trigonal LaAlCN2O2 (space group P3m1) | vdW-DF3-opt1 | reciprocal of the direction-averaged inverse hole effective mass 1.655 m₀
hexagonal CaAgP (space group P63/mmc) | evGW@r2SCAN | calculated direct gap Eg,dir 0.893 eV
MgGeSb2 (space group I-42d), at 1.5 GPa | r2SCAN meta-GGA | calculated direct gap Eg,dir 0.855 eV
orthorhombic Ba2Zn (space group Amm2) | PET-OMat-S (machine-learned potential) (remark: doubtful: it relaxed to a cell whose proportions differ from the given one's by over 8%) | bulk modulus B0 11 GPa
monoclinic Sr4GeTeI2 (space group P2/m) | PET-OMat-S (machine-learned potential) | lowest ω_opt(Γ) (< 0 if imaginary) 28.98 cm^-1
rhombohedral ZnAl2GeO6 (space group R3), on the lattice of ZnAl2SnO6 | HLE17 | calculated direct gap Eg,dir 3.856 eV
monoclinic ordered Ga0.25Al0.75P0.75As0.25 (space group Pm) | PET-OMAD-S (machine-learned potential) | Hill-averaged shear modulus GH 40.73 GPa | VRH Young's modulus 104.0 GPa | isotropic Poisson ratio (VRH) 0.276 | Vickers hardness HV from an empirical formula 6.150 GPa | longitudinal sound velocity vl (polycrystalline) 6.462 km s⁻¹ | vt (polycrystal) 3.594 km s⁻¹
hexagonal CrC2 (space group P6/mmm), on the lattice of CrB2 | OFR2 | N(E) within ~0.2 eV of EF 0.442 states/eV per atom | average electron speed at the Fermi level 4.943 10⁵ m/s | spin polarization ratio near the Fermi energy 20.16 % | highest spin moment of any atom 2.596 Bohr magnetons
hexagonal MnPd5 (space group P-62m), +4.5% shear strain between [1-100] and [11-20] | HSE06 hybrid DFT (remark: not the ground state) | net magnetization 0.99 Bohr magnetons per atom
hexagonal AuCrO2 (space group P63/mmc) | HSE06 hybrid DFT (remark: not the ground state) | enthalpy of formation -1.49 eV/atom
trigonal Cs3F2I (space group P-3m1) | r2SCAN meta-GGA | calculated energy band gap 3.78 eV
BiGaO3 (space group Cm), at 9 GPa | HISS | calculated direct gap Eg,dir 4.383 eV
monoclinic ordered Sr0.5Ba0.5O2 (space group C2/m) | DFT (PBEsol) | average volume per atom 14.8 Å³ per atom
monoclinic ordered Ga0.5Al0.5P0.25Sb0.75 (space group Cm) | DD-r2SCANH | calculated energy band gap 1.17 eV
K2CaSn2S4 (space group C2/m), +3.6% biaxial strain in the (100) plane | HSE06 hybrid DFT | calculated energy band gap 1.59 eV
hexagonal HfTe (space group P63mc) | HSE06 hybrid DFT | calculated energy band gap 0.00 eV
Pb2BiI (space group R-3m) | SCAN0 | calculated energy band gap 0.51 eV
rhombohedral BaZnCuSi (space group R3m) | r2SCAN+SOC | average volume per atom 22.2 Å³ per atom
IrNiCu (space group I4mm), at 7.5 GPa | MS0 | N(E) within ~0.2 eV of EF 1.114 states/eV per atom | average electron speed at the Fermi level 3.164 10⁵ m/s
GaAl2PSb2 (space group Imm2) | r2SCAN meta-GGA | calculated energy band gap 0.74 eV
tetragonal SrAu2Al2 (space group I4/mmm) | r2SCAN meta-GGA | ρph(300 K) in the ab plane 13.39 uOhm cm | e-ph resistivity at 300 K (I ∥ c) 28.04 uOhm cm | dimensionless electron–phonon coupling λel-ph 0.504 | average distance an electron travels between collisions at 300 K 7.688 nm
Hf4RhZn (space group P4/mmm), +3% biaxial strain in the (001) plane | optB86b-vdW | average volume per atom 19.3 Å³ per atom
cubic RuPtP (space group F-43m) | DFT (PBEsol) | N(E) within ~0.2 eV of EF 0.336 states/eV per atom | average electron speed at the Fermi level 8.611 10⁵ m/s | Hill-averaged shear modulus GH 98.42 GPa | VRH Young's modulus 262.6 GPa | elastic stiffness c11 533.6 GPa | elastic stiffness c12 128.9 GPa
orthorhombic Mg3Y6Cu2Ni (space group Cmmm), -1% biaxial strain in the (010) plane | PET-OMat-S (machine-learned potential) | average volume per atom 23.6 Å³ per atom